{"compound": "surface reaction SiF2I* → SiF2* + I* on the Si-terminated PtSi(011) surface (axes b < a < c)", "method": "rev-vdW-DF2", "remark": "not checked against measurements", "energy change of the surface reaction, each species adsorbed on its own [eV]": -0.44}
{"compound": "NH* + O* → OH* + N* on Ir(111)", "method": "optB88-vdW//rev-vdW-DF2", "remark": "not checked against measurements", "energy change of the surface reaction, each species adsorbed on its own [eV]": 0.49}
{"compound": "SiI3CH2CHCH2* fragmentation step giving CH2CHCH2* + SiI3* on a CoSi(100) slab with an Co/Si mixed termination", "method": "RPBE//rev-vdW-DF2", "remark": "not checked against measurements", "energy change of the surface reaction, each species adsorbed on its own [eV]": -1.21}
{"compound": "CH3N(C)CH2C* + O* -> CH3N(C)CHC* + OH* on Ni (111)", "method": "optB88-vdW//rev-vdW-DF2", "remark": "not checked against measurements", "energy change of the surface reaction, each species adsorbed on its own [eV]": 0.20}
{"compound": "Nb(110) bearing 3.3 terrace F per nm²", "system": "etch step *NbF3 + *F → NbF4(g) (the Nb is an adatom, and takes F from the terrace), 1.23 nm² cell", "method": "RPBE//r2SCAN+rVV10", "remark": "not checked against measurements; the initial surface has a lower form", "ΔE_r to the lowest-energy adsorbed product found [eV]": -0.31}
{"compound": "reaction cyclo[CH2CH2CH2CHCHCH]* → chd* + H* on Al-terminated RuAl(100)", "system": "chd: 1,3-cyclohexadiene", "method": "r2SCAN+rVV10//rev-vdW-DF2", "remark": "not checked against measurements", "energy change of the surface reaction, each species adsorbed on its own [eV]": 0.33}
{"compound": "Cl loss from adsorbed SiClN(C(CH3)(NCH(CH3)2))(CH(CH3)2) to give SiN(C(CH3)(NCH(CH3)2))(CH(CH3)2)* and Cl* on the Si termination of CoSi2(111)", "method": "optB88-vdW//rev-vdW-DF2", "remark": "not checked against measurements", "energy change of the surface reaction, each species adsorbed on its own [eV]": 0.00}
{"compound": "the reaction Mo(N(CH3)2)* → Mo* + N(CH3)2* on Si-terminated tetragonal MoSi2(112)", "method": "RPBE//rev-vdW-DF2", "remark": "this method puts whole depositions too far uphill", "energy change of the surface reaction, each species adsorbed on its own [eV]": 0.14}